| formula | symmetry | system | theory | remark | result |
|---|---|---|---|---|---|
| wurtzite GaN doped with Sc (16.7% of all cation sites), with the dopants restricted to alternating c-planes | - | unstressed, Ga₄₀Sc₈N₄₈ simulation cell, collective (uniform) polarization switching through a layered hexagonal intermediate structure | r2SCAN+rVV10 | - | spontaneous polarization Ps (half the switched charge along c) 126.4 μC/cm2; average displacement of the anions with respect to the cations 1.250 Å; average dynamical charge per anion along the switching path -2.98 e |
| amorphous InGaZnO₄ (a-InGaZnO₄) | - | O atom (bonded to 2 In and 1 Zn; 2.97 Å from the defect) at an O vacancy holding two H (charge +2; as one H on metal and a hydroxyl; the missing O was bonded to 2 In, 1 Ga and 1 Zn; nearest metals In at 2.0 Å, Zn at 2.1 Å, Ga at 2.3 Å, In at 2.8 Å and Zn at 3.2 Å) | DFT (r2SCAN) | not checked against measurements; a learned potential made the glass; without the cell's charged background, about 0.2 eV higher per unit of positive charge; with the core hole its sign may differ | initial-state contribution to the O 1s binding energy shift from the average over O atoms in the defect-free film -0.27 eV; initial-state oxygen 1s core-electron binding energy minus that of the same atom without the defect 0.37 eV |
| θ-CuAl₂ (101)[010] STGB containing Cl substituted for Cu | - | 1.08 at/nm² of solute | RPBE | not checked against measurements; a lower structure of the clean boundary exists | energy of segregation from the same kind of site in bulk CuAl₂ to the most stable site (negative if bound) -1.33 eV |
| bond scission of adsorbed RuH₂(PF₃)₃ that gives RuH(PF₃)₃* and H* on ruthenium (0001) | - | - | harmonic transition-state theory on optB88-vdW//rev-vdW-DF2 | the same calculation in rev-vdW-DF2 missed its lab check on barriers | log10(k1/s⁻¹), forward step, T = 200 °C 11.9; log10(k1/s⁻¹), forward step, T = 300 °C 12.1; log10(k1/s⁻¹), forward step, T = 400 °C 12.3; common logarithm of the rate constant of the back reaction in s⁻¹ per site, at 300 °C and unit coverages 10.4 |
| a free-standing (001) film of 6 cation layers cut from antipolar orthorhombic (Pbca) HfO2 | - | indexed on a 10.0 × 5.2 × 5.0 Å cell, at -1.5% biaxial strain, bare | one-shot HSE06 on r2SCAN+rVV10 orbitals and geometries | not checked against measurements | surface energy per unit area (mean of both faces, relative to the equally strained crystal) 1.80 J m⁻²; energy difference ΔE relative to the undeformed monoclinic (P21/c) bulk crystal 555.6 meV per cation; bulk energy difference ΔE (equally strained parent crystal minus unstrained monoclinic P21/c) 82.6 meV per cation |
| hydrogen-passivated silicon (110) surface outside the reaction site | - | reaction CH3* + H* → CH4(g) (recombinative desorption) at two top atoms that surface each other across a trough (Ge-CH3 and Ge-H), A = 1.25 nm² per surface cell | transition-state theory on RPBE//r2SCAN+rVV10 | r2SCAN+rVV10 missed its lab check on barriers; a state with two lone dangling bonds may have a lower, spin-polarized form | log10(k/s⁻¹) from the start of the reaction path at 400 °C -2.9; log10(k/s⁻¹) from the start of the reaction path at 600 °C 0.8; log10(k/s⁻¹) from the start of the reaction path at 800 °C 3.1; log10(k/s⁻¹) from the start of the reaction path at 1000 °C 4.7 |
| HfSiO₄ (hafnium(IV) silicate) | I4₁/amd | Va_{Hf} center, total magnetic moment 0 μB for q = -2 and 1 μB for q = -3 | DFT (r2SCAN) | a lower electronic state was found; one charge is never the lowest (negative U); less sure for a partly filled level; the carrier changes its orbital on the way; one vibration describes it poorly; from an extrapolated curve; such barriers missed their lab check, and real ones can be far lower | ΔEb for hole capture, q = -3 (classical, from potential energy curves along the configuration coordinate) 0.12 eV |
| quartz (silicon(IV) oxide) | P3₂21 | Pd_{Si} center, spin state with total moment 2 μB for defect charge 0 and 1 μB for defect charge -1, metastable form of the defect at charge -1 | hybrid DFT (HSE06) | the spin is unsure; a lower state was found; such values missed their lab check | reorganization energy in charge state 0, from the optimized geometry of charge state -1 1.09 eV; dimensionless Huang–Rhys coupling constant S for the defect relaxing in charge state 0 from its charge -1 geometry 38; accepting-mode phonon energy ħΩ for charge state 0, along the 0/-1 configuration coordinate 22 meV; reorganization energy in charge state -1, from the optimized geometry of charge state 0 1.16 eV; dimensionless Huang–Rhys coupling constant S for the defect relaxing in charge state -1 from its charge 0 geometry 35; accepting-mode phonon energy ħΩ for charge state -1, along the 0/-1 configuration coordinate 26 meV |
| ordered In₀.₁₂₅Al₀.₈₇₅N | Cm | Tiᵢ center, alloy with ordered site occupancies | DD-RSH-CAM | a lower state may be missing; less sure for a partly filled d or f shell; this method missed its lab check | transition level (3+/4+) above Ev 1.08 eV; transition level (3+/4+) below Ec 4.15 eV; triple donor level (2+/3+) above Ev 2.66 eV; triple donor level (2+/3+) below Ec 2.56 eV; double donor level (+/2+) above Ev 4.41 eV; double donor level (+/2+) below Ec 0.81 eV |
| Br₂-induced oxidation in water of the Ge–Te linkage in a GeH₂(OH)–TeGeH₃ cluster representing GeTe | - | 3 more waters included explicitly, 1 mol dm⁻³ etchant, oxidation proceeds stepwise | LC-ωPBE-D3(BJ)/SMD//B3LYP-D4 | this method missed its lab check | Gibbs free energy of the reactant complex relative to the separated reactants at 25 °C 43.8 kJ mol⁻¹; ΔG(INT) vs. separated reactants (bond intact, 25 °C) -55.6 kJ mol⁻¹; Gibbs energy ΔG of the post-reactive complex relative to the reactants at infinite separation (25 °C) -142.9 kJ mol⁻¹ |
| regular O site near the interface between amorphous InGa₃Zn₂O₈ and amorphous HfO₂ on top of it | - | 0.9 Å into the amorphous HfO2 from interface 2, total charge +1, reaction: O-H → H on another O, sought towards the channel's middle | DFT (r2SCAN) | one path at one site in one model; the reactants have a lower arrangement; only H's modes are counted; not checked against measurements | ZPE correction to the forward barrier (H) -0.139 eV; zero-point energy of the transition state minus that of the reactant state, with deuterium -0.098 eV; zero-point vibrational energy correction to the reverse activation barrier, ordinary hydrogen (¹H) -0.145 eV; ΔZPE‡_rev (D) -0.102 eV; ZPE(final state) − ZPE(initial state), H isotope 0.006 eV; ZPE correction to the reaction energy (D) 0.004 eV |
| W(110)–amorphous SiO₂–W(110) junction with O added at an areal density of 1.8 nm⁻² | - | O atom (bonded to 2 Si at 1.62 to 1.64 Å with an angle of 130°; 4.7 Å into the amorphous SiO2 from the electrode's outer plane) in a stack | LAK ΔSCF on r2SCAN geometries | atoms' shifts narrowly missed their lab check; one small model of the interface; the stack has a lower, rebuilt form; the oxide's binding energies are probably too high | O 1s BE (vs. EF, calibrated to one measured line) 532.75 eV |
| CaGa₂ | P6₃/mmc | geometry optimized at the r²SCAN level | PBEsol + Boltzmann transport with a constant mean free path | the same calculation in r2SCAN missed its lab check; the mean Hall coefficient's sign depends on the scattering that is assumed | ordinary low-field Hall coefficient RH for B ∥ a at 295 K (negative for electrons) -5.22 ×10⁻¹⁰ m³/C; RH (ordinary, B → 0, B ∥ c, T = 295 K, negative if electron-like) -16.3 ×10⁻¹⁰ m³/C; direction-averaged ordinary low-field Hall coefficient RH at 295 K (negative for electrons) -8.90 ×10⁻¹⁰ m³/C |
| gas-phase reaction e + FeH → H⁺ + Fe + 2e | - | - | PBE0-D3(BJ)//ωB97X-D3(BJ) | not checked against measurements | thermochemical threshold Eth(0 K) 15.65 eV |
| ligand dissociation (Al(N(CH₃)₂)3F* → Al(N(CH₃)₂)2F* + N(CH₃)₂*) on the Al/Ir termination of IrAl(110) | - | - | r2SCAN+rVV10//rev-vdW-DF2 | this method puts whole depositions too far uphill | reaction energy relative to isolated adsorbed species, without coadsorbate interactions -0.51 eV |
| bare Rh(111) | - | surface Rh atom (bonded to 9 Rh, and to N of the adsorbate; 0.1 Å above the adsorbate-free surface's top heavy atom) beside intact adsorbed pyridine, coverage 1.01 per nm² | r2SCAN ΔSCF on r2SCAN+rVV10 geometries | its lab check passed, but had no case like this | Rh 3d5/2 BE (vs. EF, one-point calibration to experiment) 306.99 eV; Rh 3d5/2 BE shift from the substrate signal -0.23 eV; Rh 3d5/2 BE shift from the substrate line (initial-state part only) -0.36 eV; core-hole screening contribution to the Rh 3d5/2 BE shift relative to the substrate signal 0.13 eV |
| pseudomorphic Al₀.₂₅Ga₀.₇₅N/GaN(0001) | - | N atom (bonded to 1 Al at 1.91 Å and 3 Ga at 1.95 Å; 5.1 Å from the defect's centre; 4.2 Å into the Al0.25Ga0.75N from the interface at the N face (000-1) of GaN) at an N vacancy (charge +1; 0.9 Å into the GaN from the interface at the N face (000-1) of GaN) in a stack | HSE06 ΔSCF | atoms' shifts narrowly missed their lab check; one small model of the interface; the alloy is an ordered stand-in | XPS binding-energy shift of N 1s from the same atom's defect-free value 0.37 eV |
| clean copper (111) surface | - | reaction SiMe2(tBu)(NMe2) → SiMe2(tBu)* + NMe2* (SiMe2(tBu)(NMe2) = (tert-butyl)(dimethylamino)dimethylsilane), in-plane cell area 0.88 nm², pressure of the gas 10 Pa | transition-state theory on rev-vdW-DF2//r2SCAN+rVV10 | this method missed its lab check on sticking probabilities; the product can fall back, so it assumes a further step that takes 1 s; with estimated vibrations | log10 of net reaction events per site per second at 150 °C, disregarding competing reactions -18.2; log10 of net reaction events per site per second at 250 °C, disregarding competing reactions -15.1; log10 of net reaction events per site per second at 350 °C, disregarding competing reactions -14.2; log10 of net reaction events per site per second at 450 °C, disregarding competing reactions -14.2 |
| first transition state in the aqueous cleavage of the Ge-Ge bond of GeH2F-GeH3 (a cluster model of germanium) by F⁻ | - | 3 further explicit waters, etchant at 1 mol/L, direct path with no adduct; at this point: Ge-F forms, Ge-O forms and Ge-Ge breaks | ωB97M-V/SMD//B3LYP-D4 | - | Wiberg bond order (WBO) of the germanium–germanium bond to the leaving group 0.20; intrinsic atomic orbital (IAO) charge on the Ge center 1.21 e; charge of the departing Ge atom in the intrinsic atomic orbital basis -0.37 e |
| dissociation of adsorbed SiCl₃ into adsorbed SiCl₂ and Cl on the Co/Si-terminated CoSi(100) surface | - | - | optB88-vdW//rev-vdW-DF2 | the same calculation in rev-vdW-DF2 missed its lab check; the top lies below the separated reactants or products | transition-state energy relative to the adsorbed reactant 0.13 eV |
| reaction tmeda* → CH3N(CH3)CH2CHN(CH3)CH3* + H* on Co(0001) | - | tmeda: tetramethylethylenediamine | harmonic transition-state theory on r2SCAN+rVV10//rev-vdW-DF2 | the same calculation in rev-vdW-DF2 missed its lab check on barriers | log10(k1/s⁻¹), forward step, T = 200 °C 7.9; log10(k1/s⁻¹), forward step, T = 300 °C 9.0; log10(k1/s⁻¹), forward step, T = 400 °C 9.7; common logarithm of the rate constant of the back reaction in s⁻¹ per site, at 300 °C and unit coverages 5.4; common logarithm of the reaction probability per molecule striking the surface from the gas at 300 °C 0.0 |
| organosilicate glass (SiCOH) with CH3/Si = 1 (Si₂₂C₂₂O₃₃H₆₆ model) | - | reaction Si-O + HBr → Si-Br + H-O of one molecule with one Si-O bond, at one 1.64 Å bond picked for a low transition state, with the attacked Si bonded to O at 1.62, O at 1.64, O at 1.65 and C at 1.84 Å, and the leaving O to 2 Si at an angle of 127° to the bond | r2SCAN+rVV10 | the glass is a bond-switching model; rough, as the saddle's unstable mode wasn't resolved | ΔE_ZPE at the TS (vs. free gas + empty glass) 0.12 eV |
| zero-bias junction of FE Hf₀.₅Zr₀.₅O₂(001) (Pca2_1) with C-terminated TiC(111) on both sides | - | 8 cation planes thick, ordered alloy, rock-salt TiC strained to fit the film, single domain, polarization counted from cubic fluorite, at the interface that the polarization points toward | r2SCAN+rVV10 | not checked against measurements; an electrode reconstructed; an interface reacted; the film reconstructed here | area-normalised count of contacts from film hafnium to electrode titanium 10.1 per nm²; shortest Hf(film)–Ti(electrode) distance 3.33 Å; mean separation of film Hf and electrode Ti atoms in contact across the interface 3.58 Å |
| gas-phase reaction Al(NMe2)3 + H2O → Al(NMe2)2(OH) + HNMe2 | - | - | transition-state theory on CCSD(T)//PBE0-D3(BJ) | not checked against measurements; the reactants first form a complex; the barrier from the reactants' complex may be much higher | lg(k′/s⁻¹) at 300 °C and 100 Pa coreactant partial pressure, pseudo-first-order 6.6; lg(k′/s⁻¹) at 400 °C and 100 Pa coreactant partial pressure, pseudo-first-order 6.1 |